1. AlNbTi2C (space group P4/mmm): r2SCAN color coordinate L* 75, CIE a* -2, b* coordinate in CIELAB colour space -5, chroma (C*ab) 6